Calculations on Ni2MnAl (space group P4/mmm) with WC (remark: doubtful: it includes the strain energy of another functional's geometry) yield an alloy formation enthalpy from the Pm3̄m parent compounds NiAl and NiMn of -34.61 meV atom⁻¹.